First-principles data

compound	method	remark	result
NbAs(001) (I41md)/Nb3Al2C(100) (P4132)	r2SCAN+rVV10	the work of separation and contact potential missed their lab checks	ideal work of separation 2.57 J m-2; contact potential difference 0.49 eV
AlP(100) (F-43m)/Ga2AsP(001) (P-4m2) [zincblende (100)], fit 4	r2SCAN+rVV10	-	work of separation W_sep 3.00 J m-2
AlInP2(100) (P-4m2) [zincblende (110)]/Au2O3(110) (Fdd2)	r2SCAN+rVV10	-	ideal work of separation 3.30 J m-2; interfacial dipole energy -1.71 eV
MgPd(100) (Pm-3m)/In2O3(100) (Ia-3)	r2SCAN+rVV10	this method failed a lab check: work of separation	ideal work of separation 2.64 J m-2